{"compound": "cubic Ba2AlSbO6", "space_group": "Fm-3m", "method": "DFT (r2SCAN)", "average volume per atom [A^3/atom]": 12.7}